DFT results

crystal & case & method & remark & N(E_F) in cation plane 1 [per eV per cation] & N(E_F) in cation plane 2 [per eV per cation] & N(E_F) in cation plane 3 [per eV per cation] & N(E_F) in cation plane 4 [per eV per cation] & N(E_F) in cation plane 5 [per eV per cation] & N(E_F) in cation plane 6 [per eV per cation] \\
\hline
Cu/o-Hf0.5Zr0.5O2/Cu stack in short circuit ((001)-oriented Pca2_1 film, (111)-oriented metal) & 8 cation planes thick, ordered alloy, fcc Cu strained to fit the film, abrupt single-domain model, polarization counted from cubic fluorite, polarized from bottom to top, with one O moved from the film's outermost layer into the electrode at the bottom interface, one per 79 Å², neutral cell, planes counted from the interface that the polarization points away from & r2SCAN+rVV10 & not checked against measurements; the moved atom left the layer that it was put in & 0.037 & 0.0021 & 0.00013 & 1.3e-05 & 4.3e-05 & 0.00051 \\
shorted capacitor of wurtzite Al0.67Sc0.33N (0001) on Al(111) and under Ru(0001) & 8 cation planes thick, ordered alloy with zigzag chains of the rarer cation, fcc Al and hcp Ru strained to fit the film, abrupt single-domain model, polarized toward the top interface, planes counted from the interface that the polarization points away from & r2SCAN+rVV10 & not checked against measurements; an electrode reconstructed & 0.026 & 0.0030 & 0.00043 & 9.7e-05 & 0.00034 & 0.0013 \\
a shorted capacitor of polar (Pca21) Hf0.5Zr0.5O2 (111) between Rh(111) electrodes & 6 cation planes thick, ordered alloy, fcc Rh strained to fit the film, abrupt single-domain model, polarization counted from cubic fluorite, with 1 O removed for each outermost cation at its top interface, polarized toward the top interface, planes counted from the interface that the polarization points away from & r2SCAN+rVV10 & not checked against measurements & 0.057 & 0.0035 & 0.00019 & 0.00049 & 0.011 & 0.17 \\
short-circuited TiN(111)/wz-Al0.67Sc0.33N(0001)/TiN(111) heterostructure with each electrode terminated by its Ti plane & 8 cation planes thick, ordered alloy with zigzag chains of the rarer cation, rock-salt TiN strained to fit the film, abrupt single-domain model, polarized from bottom to top, with one added N atom in the layer of cation plane 5 from the bottom, one per 55 Å², neutral cell, planes counted from the interface that the polarization points away from & r2SCAN+rVV10 & not checked against measurements; the electrode is strained by up to 5.6% & 0.076 & 0.0064 & 0.00079 & 0.00017 & 0.00044 & 0.0013 \\
parallel-plate capacitor of wurtzite-type Al0.67Sc0.33N(0001) with both Pt(111) plates grounded & 8 cation planes thick, ordered alloy with zigzag chains of the rarer cation, fcc Pt strained to fit the film, abrupt single-domain model, polarized from bottom to top, with one N vacancy in the layer of cation plane 4 from the bottom, one per 55 Å², neutral cell, planes counted from the interface that the polarization points away from & r2SCAN+rVV10 & not checked against measurements & 0.020 & 0.0037 & 0.00051 & 0.00017 & 0.00030 & 0.00061 \\
Ru/o-Hf0.5Zr0.5O2/Ru stack in short circuit ((111)-oriented Pca2_1 film, (0001)-oriented metal) & 6 cation planes thick, ordered alloy, hcp Ru strained to fit the film, abrupt single-domain model, polarization counted from cubic fluorite, polarized from bottom to top, with one O vacancy just under cation plane 6 from the bottom (by its place in the cubic fluorite), on a site that is fourfold in the bulk, one per 45 Å², neutral cell, planes counted from the interface that the polarization points away from & r2SCAN+rVV10 & not checked against measurements; the vacancy moved to another sort of site, and these values are for that one & 0.094 & 0.0055 & 0.00026 & 0.00047 & 0.0092 & 0.19 \\
a shorted capacitor of polar (Pca21) Hf0.5Zr0.5O2 (001) between Ti-ended TiN(111) electrodes & 8 cation planes thick, ordered alloy, rock-salt TiN strained to fit the film, abrupt single-domain model, polarization counted from cubic fluorite, polarized from bottom to top, with one added O atom between cation planes 7 and 8 from the bottom, one per 79 Å², neutral cell, planes counted from the interface that the polarization points away from & r2SCAN+rVV10 & not checked against measurements; the added atom left the layer that it was put in; the film became distorted at an interface & 0.23 & 0.013 & 0.0018 & 0.00029 & 0.0011 & 0.013 \\
a shorted capacitor of tetragonal (P4mm) PbZr0.5Ti0.5O3 (001) between Ag(001) electrodes & 16 cation planes thick, ending in (Zr,Ti)O2 below and PbO above, ordered alloy, fcc Ag strained to fit the film, single domain, polarized toward the top interface, planes counted from the interface that the polarization points away from & r2SCAN+rVV10 & not checked against measurements & 0.0079 & 0.00095 & 0.00049 & 1.6e-05 & 2.5e-05 & 4.3e-07 \\